Computed values

Task: estimate the r2SCAN+rVV10 result for P41212 SiO2(101) on P3121 GeO2(10-10), fit 2.
Answer: shortest distance across 1.63 Å

Task: estimate the r2SCAN+rVV10 result for 4H SiC(0001)B with a HfB2(0001) overlayer, lattice match 3.
Answer: shortest distance across 2.40 Å and interface dipole -0.308 eV

Q: What does r2SCAN+rVV10 give for Be2C(111) with a Cu3Sn(001) overlayer, lattice match 2?
A: The shortest distance across is 2.25 Å and the interface dipole is 1.31 eV.

Q: What does r2SCAN+rVV10 give for SrTiO3(100) with a Ti2AlC(0001) overlayer?
A: The shortest distance across is 2.03 Å and the interface dipole is 0.866 eV.

Q: What does r2SCAN+rVV10 give for cubic ZnS(111)A with an Ag(111) overlayer?
A: The shortest distance across is 2.45 Å and the interface dipole is -0.485 eV.

Task: estimate the r2SCAN+rVV10 result for ZnV2O6(001) with a ZrRh3(110) overlayer.
Answer: shortest distance across 2.09 Å and interface dipole -0.751 eV

Task: estimate the r2SCAN+rVV10 result for MgO2H2(0001) with a NbAu2(10-10) overlayer.
Answer: shortest distance across 1.86 Å and interface dipole 3.85 eV

Task: estimate the r2SCAN+rVV10 result for BAs(110) with a TaB(010) overlayer.
Answer: shortest distance across 2.29 Å and interface dipole -0.848 eV

Q: What does r2SCAN+rVV10 give for Fm-3m TbAs(100) on Fm-3m NaBr(100), fit 2?
A: The shortest distance across is 3.20 Å and the interface dipole is 0.548 eV.

Task: estimate the r2SCAN+rVV10 result for MgF2(110) with a PtGe2(101) overlayer.
Answer: shortest distance across 2.15 Å and interface dipole 0.132 eV

Task: estimate the r2SCAN+rVV10 result for NaCl(100) with a MnAl(001) overlayer.
Answer: shortest distance across 3.33 Å and interface dipole 0.905 eV

Task: estimate the r2SCAN+rVV10 result for BAs(110) with a NdMg2(110) overlayer.
Answer: shortest distance across 2.44 Å and interface dipole -1.58 eV

Task: estimate the r2SCAN+rVV10 result for Sr3P4(110) with a Fe(100) overlayer.
Answer: shortest distance across 2.33 Å and interface dipole 0.631 eV

Q: What does r2SCAN+rVV10 give for AlP(100) with a ZnGa2Se4(100) overlayer?
A: The shortest distance across is 2.27 Å.

Q: What does r2SCAN+rVV10 give for InN(0001)B with a MoB2(01-12) overlayer, lattice match 3?
A: The shortest distance across is 1.44 Å and the interface dipole is -1.02 eV.

Task: estimate the r2SCAN+rVV10 result for MgCl2(0001) with a HfSiS(001) overlayer.
Answer: shortest distance across 3.46 Å and interface dipole 0.0767 eV

Q: What does r2SCAN+rVV10 give for P-3m1 SiTe2(10-10) on F-43m GaP(111)A, fit 3?
A: The shortest distance across is 2.25 Å and the interface dipole is 0.351 eV.

Q: What does r2SCAN+rVV10 give for K3Sb(0001) with an YGe3(001) overlayer?
A: The shortest distance across is 2.81 Å and the interface dipole is 2.31 eV.

Task: estimate the r2SCAN+rVV10 result for Ge(100) with a PrH2(111) overlayer, lattice match 4.
Answer: shortest distance across 2.78 Å and interface dipole -1.89 eV

Q: What does r2SCAN+rVV10 give for Xe(111) with a Pt3Ge(101) overlayer?
A: The shortest distance across is 2.94 Å and the interface dipole is 0.714 eV.

Q: What does r2SCAN+rVV10 give for GaF3(0001) with a Pt(111) overlayer?
A: The shortest distance across is 2.16 Å and the interface dipole is -1.77 eV.

Q: What does r2SCAN+rVV10 give for P-6m2 MoP(10-11) on P42/mnm TiO2(100)?
A: The shortest distance across is 2.04 Å and the interface dipole is -0.964 eV.

Q: What does r2SCAN+rVV10 give for P6/mmm YSi2(10-10) on P4/nmm BiOF(001)?
A: The shortest distance across is 2.23 Å and the interface dipole is 1.01 eV.

Task: estimate the r2SCAN+rVV10 result for Sr2Ta2O7(010) with a Mo(110) overlayer.
Answer: shortest distance across 2.20 Å and interface dipole 1.39 eV